Formula, Space group, experiment, Method, Remark, Formation energy [eV/atom]
LaBi2O4I, P4/mmm, -, MACE-MPA-0 (machine-learned potential), -, -2.1
Ta2Nb2W4BC3, Cm, -, DFT-PBEsol, -, -0.4
K2RbSc3S6, Cm, -, WC, doubtful: it includes the strain energy of another functional's geometry, -1.9
Li2CdSnS3Se, Cm, -, DFT-HSE06, -, -1.0
Ga2Se2Te, I41md, -, DFT-PBEsol, -, -0.5
hafnium titanium nitride Hf3TiN4, P4/mmm, -, DFT-r2SCAN, -, -1.9
Sr3Se2Te, P-3m1, -, DFT-PBEsol, -, -1.9
Ta-Ir compound Ta7Ir, I4/mmm, -, SevenNet-0 (machine-learned potential), -, -0.2
Cd6S2Te3Se, P1, -, optB86b-vdW, doubtful: it includes the strain energy of another functional's geometry, -0.5
Ca-Mg-Bi compound CaMgBi, I4/mmm, -, DFT-r2SCAN, -, -0.7
Sr3As2O8, R-3m, formation enthalpy = -3317.1 kJ/mol (298 K), DFT-r2SCAN, -, -2.5
Ti-Al-Co compound Ti3AlCo4, Im-3m, -, DFT-r2SCAN, -, -0.5
Ca-Mg-Ni compound CaMg2Ni2, I4/mmm, -, DFT-PBEsol, -, -0.1
Y-Ni-Ag compound Y2NiAg, Amm2, -, SOGGA, -, -0.3
Zr-Au compound Zr4Au, I4/mmm, -, DFT-HSE06, -, -0.2
Au2GeSiS4, Fmm2, -, DFT-PBEsol, -, -0.2